{"compound": "a-InGaZnO4 at a low density of 5.53 g/cm³", "system": "In atom (with a share of the trapped electrons; neighbours O at 2.16, 2.23, 2.28 and 2.42 Å; nearest metal In at 2.86 Å; 3.99 Å from the defect) at interstitial H (charge -1; as a hydroxyl; nearest metals Zn at 2.5 Å, Zn at 2.5 Å, In at 2.6 Å, Ga at 2.7 Å and Ga at 2.9 Å)", "method": "r²SCAN", "remark": "not checked against measurements; a learned potential made the glass; metals trap two of the electrons, and in HSE06 such forms are almost never as stable as charge +1; without the cell's charged background, about 0.2 eV higher per unit of positive charge; with the core hole its sign may differ", "initial-state ΔBE(In 1s) vs. the In mean in the defect-free film [eV]": 0.64, "initial-state In 1s core-level binding energy shift relative to the same atom in the defect-free structure [eV]": 0.24}
{"compound": "In-Zn-O in the amorphous phase (In:Zn at. ratio 1:1)", "system": "In atom (bonded to 6 O; to 5 O without the defect; 2.91 Å from the defect) at interstitial H (charge +1; as a hydroxyl; nearest metals In at 2.5 Å, In at 2.6 Å, In at 2.9 Å, In at 3.2 Å and Zn at 3.2 Å)", "method": "r²SCAN", "remark": "not checked against measurements; a learned potential made the glass; includes a lasting rearrangement of the glass; without the cell's charged background, about 0.2 eV higher per unit of positive charge; with the core hole its sign may differ", "initial-state ΔBE(In 1s) vs. the In mean in the defect-free film [eV]": 0.08, "initial-state In 1s core-level binding energy shift relative to the same atom in the defect-free structure [eV]": 0.16}
{"compound": "amorphous In-Ga-Zn oxide (In:Ga:Zn = 2:1:1)", "system": "In atom (bonded to 6 O; 3.22 Å from the defect) at interstitial H (charge +1; as a hydroxyl; nearest metals In at 2.7 Å, In at 2.7 Å, In at 2.8 Å, In at 3.2 Å and Ga at 3.4 Å)", "method": "r²SCAN", "remark": "not checked against measurements; a learned potential made the glass; without the cell's charged background, about 0.2 eV higher per unit of positive charge; with the core hole its sign may differ", "initial-state ΔBE(In 1s) vs. the In mean in the defect-free film [eV]": 0.52, "initial-state In 1s core-level binding energy shift relative to the same atom in the defect-free structure [eV]": 0.03}
{"compound": "amorphous indium gallium zinc oxide with an atomic ratio of In:Ga:Zn = 5:1:6", "system": "In atom (bonded to 5 O; to 6 O without the defect; 2.34 Å from the defect) at an O vacancy (charge 0; the missing O was bonded to 3 In and 1 Zn; nearest metals In at 1.5 Å, Zn at 1.8 Å, In at 2.3 Å, In at 2.9 Å and Zn at 3.3 Å)", "method": "r²SCAN", "remark": "not checked against measurements; a learned potential made the glass; with the core hole its sign may differ", "initial-state ΔBE(In 1s) vs. the In mean in the defect-free film [eV]": 0.40, "initial-state In 1s core-level binding energy shift relative to the same atom in the defect-free structure [eV]": 0.38}
{"compound": "amorphous indium gallium zinc oxide with an atomic ratio of In:Ga:Zn = 10:1:1", "system": "In atom (bonded to 5 O; 3.73 Å from the defect) at an O vacancy holding two H (charge +2; as one H on metal and a hydroxyl; the missing O was bonded to 3 In; nearest metals In at 1.8 Å, In at 2.3 Å, In at 2.3 Å, In at 3.2 Å and In at 3.6 Å)", "method": "r²SCAN", "remark": "not checked against measurements; a learned potential made the glass; without the cell's charged background, about 0.2 eV higher per unit of positive charge; with the core hole its sign may differ", "initial-state ΔBE(In 1s) vs. the In mean in the defect-free film [eV]": 0.36, "initial-state In 1s core-level binding energy shift relative to the same atom in the defect-free structure [eV]": 0.09}
{"compound": "amorphous indium gallium zinc oxide with an atomic ratio of In:Ga:Zn = 2:2:1", "system": "In atom (neighbours O at 2.13, 2.21, 2.23, 2.26 and 2.31 Å; H at 1.82 Å; nearest metal In at 3.06 Å; 1.82 Å from the defect) at interstitial H (charge -1; as H on metal; nearest metals In at 1.8 Å, In at 2.1 Å, Ga at 3.3 Å, Zn at 3.4 Å and In at 3.6 Å)", "method": "r²SCAN", "remark": "not checked against measurements; a learned potential made the glass; usually not the lowest form at this charge; without the cell's charged background, about 0.2 eV higher per unit of positive charge; with the core hole its sign may differ", "initial-state ΔBE(In 1s) vs. the In mean in the defect-free film [eV]": -0.04, "initial-state In 1s core-level binding energy shift relative to the same atom in the defect-free structure [eV]": -0.36}
{"compound": "amorphous indium gallium zinc oxide with an atomic ratio of In:Ga:Zn = 1:1:2", "system": "In atom (with a share of the trapped electrons; neighbours O at 2.14, 2.14, 2.39 and 2.46 Å; nearest metal Zn at 2.60 Å; 1.85 Å from the defect) at an O vacancy holding one H (charge -1; as H on metal; the missing O was bonded to 2 In and 2 Zn; nearest metals Zn at 1.6 Å, In at 1.9 Å, Zn at 2.3 Å, In at 2.8 Å and Zn at 3.5 Å)", "method": "r²SCAN", "remark": "not checked against measurements; a learned potential made the glass; metals trap two of the electrons, and in HSE06 such forms are almost never as stable as charge +1; without the cell's charged background, about 0.2 eV higher per unit of positive charge; with the core hole its sign may differ", "initial-state ΔBE(In 1s) vs. the In mean in the defect-free film [eV]": 0.14, "initial-state In 1s core-level binding energy shift relative to the same atom in the defect-free structure [eV]": -0.13}
{"compound": "amorphous indium gallium zinc oxide with an atomic ratio of In:Ga:Zn = 4:1:1", "system": "In atom (bonded to 6 O; 3.28 Å from the defect) at an O vacancy holding one H (charge -1; as H on metal; the missing O was bonded to 2 In and 1 Ga; nearest metals In at 1.7 Å, In at 1.8 Å, In at 2.1 Å, In at 3.0 Å and In at 3.6 Å)", "method": "r²SCAN", "remark": "not checked against measurements; a learned potential made the glass; it may ionize in a larger cell; metals trap two of the electrons, and in HSE06 such forms are almost never as stable as charge +1; without the cell's charged background, about 0.2 eV higher per unit of positive charge; with the core hole its sign may differ", "initial-state ΔBE(In 1s) vs. the In mean in the defect-free film [eV]": -0.28, "initial-state In 1s core-level binding energy shift relative to the same atom in the defect-free structure [eV]": 0.09}
{"compound": "In-Ga-O in the amorphous phase (In:Ga at. ratio 1:5)", "system": "In atom (with a share of the trapped electrons; neighbours O at 2.19, 2.24, 2.25 and 2.55 Å; nearest metal Ga at 2.64 Å; 3.01 Å from the defect) at interstitial H (charge -1; as a hydroxyl; nearest metals Ga at 2.5 Å, In at 2.5 Å, Ga at 2.5 Å, Ga at 2.8 Å and In at 2.9 Å)", "method": "r²SCAN", "remark": "not checked against measurements; a learned potential made the glass; metals trap two of the electrons, and in HSE06 such forms are almost never as stable as charge +1; without the cell's charged background, about 0.2 eV higher per unit of positive charge; with the core hole its sign may differ", "initial-state ΔBE(In 1s) vs. the In mean in the defect-free film [eV]": 0.12, "initial-state In 1s core-level binding energy shift relative to the same atom in the defect-free structure [eV]": 0.26}
{"compound": "amorphous In2O3", "system": "In atom (with a share of the trapped electrons; neighbours O at 2.18, 2.19, 2.20 and 2.25 Å; nearest metal In at 3.04 Å; 2.29 Å from the defect) at interstitial H (charge -1; as a hydroxyl; nearest metals In at 2.3 Å, In at 2.6 Å, In at 2.7 Å, In at 2.8 Å and In at 3.0 Å)", "method": "r²SCAN", "remark": "not checked against measurements; a learned potential made the glass; it may ionize in a larger cell; metals trap two of the electrons, and in HSE06 such forms are almost never as stable as charge +1; includes a lasting rearrangement of the glass; without the cell's charged background, about 0.2 eV higher per unit of positive charge; with the core hole its sign may differ", "initial-state ΔBE(In 1s) vs. the In mean in the defect-free film [eV]": 0.68, "initial-state In 1s core-level binding energy shift relative to the same atom in the defect-free structure [eV]": 0.27}
{"compound": "In-Zn-O in the amorphous phase (In:Zn at. ratio 1:2)", "system": "In atom (bonded to 6 O; 3.63 Å from the defect) at an O vacancy holding two H (charge +2; as one H on metal and a hydroxyl; the missing O was bonded to 2 In and 2 Zn; nearest metals Zn at 1.9 Å, In at 2.0 Å, In at 2.3 Å, Zn at 3.0 Å and Zn at 3.5 Å)", "method": "r²SCAN", "remark": "not checked against measurements; a learned potential made the glass; without the cell's charged background, about 0.2 eV higher per unit of positive charge; with the core hole its sign may differ", "initial-state ΔBE(In 1s) vs. the In mean in the defect-free film [eV]": -0.30, "initial-state In 1s core-level binding energy shift relative to the same atom in the defect-free structure [eV]": 0.03}
{"compound": "amorphous indium gallium zinc oxide with an atomic ratio of In:Ga:Zn = 4:2:3", "system": "In atom (bonded to 6 O; 3.67 Å from the defect) at an O vacancy holding one H (charge -1; as H on metal; the missing O was bonded to 2 In and 1 Zn; nearest metals In at 1.7 Å, In at 2.1 Å, Zn at 2.1 Å, In at 3.4 Å and In at 3.5 Å)", "method": "r²SCAN", "remark": "not checked against measurements; a learned potential made the glass; metals trap two of the electrons, and in HSE06 such forms are almost never as stable as charge +1; without the cell's charged background, about 0.2 eV higher per unit of positive charge; with the core hole its sign may differ", "initial-state ΔBE(In 1s) vs. the In mean in the defect-free film [eV]": 0.05, "initial-state In 1s core-level binding energy shift relative to the same atom in the defect-free structure [eV]": -0.01}